{"formula": "In4NAs3", "sg": "R3m, No. 160", "xc": "DFT (PBEsol)", "electronic DOS in a window of about ±0.2 eV centered on the Fermi energy [states/eV per atom]": 0.096}
{"formula": "NaSrP (10-10) surface", "sg": "P-62m, No. 189", "case": "20.0 Å slab", "xc": "DFT (PBE)", "surface energy σ [J m⁻²]": 0.68}
{"formula": "InGaSSe", "case": "sheet", "xc": "BLYP+D3", "remark": "doubtful", "ionization energy [eV]": 5.87}
{"formula": "Ga2NP", "sg": "P3m1, No. 156", "xc": "DFT (PBEsol)", "atomic volume [Å³/atom]": 15.5}
{"formula": "Ge2Sb2Se5 (010) surface", "sg": "Cm, No. 8", "case": "8.4 Å slab", "xc": "DFT (PBE)", "electron affinity [eV]": 4.32}
{"formula": "CdZn5S6", "sg": "P3m1, No. 156", "case": "P(S) center (site 2 of 6), 1 out of 18", "xc": "r2SCAN meta-GGA", "substitution energy E_sub [eV]": 2.49}
{"formula": "RbLaRu2O6", "sg": "P4/mmm, No. 123", "case": "neutral Va(O) center (site 3 of 3), supercell size: 30 atoms", "xc": "r2SCAN meta-GGA", "electronic DOS in a window of about ±0.4 eV centered on the Fermi energy [states/eV per atom]": 0.553, "spin polarization ratio near the Fermi energy [%]": -11.26}
{"formula": "Zr3TiTe4P2", "case": "sheet", "xc": "DFT-LDA", "remark": "doubtful: it includes the strain energy of another functional's geometry", "E_f [eV per atom]": -1.07}
{"formula": "GeBi2Te4", "sg": "R-3m, No. 166", "xc": "r2SCAN+rVV10", "a-axis lattice constant [Å]": 4.337, "c [Å]": 42.02, "density [g/cm^3]": 7.285, "average nearest-neighbor distance [Å]": 3.030, "mean interlayer distance [Å]": 14.01, "experimental value": "a = 4.322 Å (trigonal), density = 7.512 g/cm³ (trigonal, calculated from X-ray cell)"}
{"formula": "InAlO3", "sg": "C2/m", "case": "(001) surface, 17.6 Å film", "xc": "PBE+D3(BJ)", "ionization energy [eV]": 6.28}
{"formula": "Ni3Sb (100) surface", "sg": "Pmmn, No. 59", "case": "8.4 Å slab", "xc": "DFT (PBEsol)", "surface energy σ [J m⁻²]": 1.45}
{"formula": "WSiC2", "sg": "P3m1, No. 156", "case": "neutral Va(W) center (site 2 of 2), supercell size: 32 atoms", "xc": "DFT (PBEsol)", "electronic DOS in a window of about ±0.4 eV centered on the Fermi energy [states/eV per atom]": 0.302}
{"formula": "BiSbSTe2", "sg": "R3m, No. 160", "case": "sheet, 2 layers thick", "xc": "PBE+D3(BJ)", "remark": "doubtful", "electron affinity [eV]": 5.45}
{"formula": "Ag2P2TeS5", "sg": "Cm", "xc": "DFT (PBE)", "m_h* (harmonic average over directions) [m_e]": 1.086}
{"formula": "Pb2MoWO8", "sg": "I-4, No. 82", "xc": "DFT (PBE)", "E_f [eV per atom]": -1.89}
{"formula": "AuCu3OS (11-20) surface", "sg": "R3m, No. 160", "case": "9.8 Å slab", "xc": "DFT (PBE)", "average nearest-neighbor distance [Å]": 2.005, "z_max − z_min of the slab's atomic positions [Å]": 7.347, "shortest interatomic distance [Å]": 1.889}